Formula	Symmetry	System	Method	Remark	Result
Mo3WN2	#25	+2% uniaxial deformation along [001], cell otherwise fixed	PET-OMat-S (machine-learned potential)	without LO-TO splitting	top zone-centre optical mode 540 cm^-1
FePtAl2	#123	-	DFT (r2SCAN)	-	calculated density 9.921 g/cm³; mean nearest-neighbour (NN) spacing 2.508 angstrom; a 2.955 angstrom; cell parameter along the c axis 5.844 angstrom; average Pt-site bond length (14 nearest neighbors) 2.771 angstrom